DFT results

Within ωB97X-D3(BJ), gaseous PdH (name: palladium monohydride) is found to have a distance between Pd and H of 1.546 angstrom.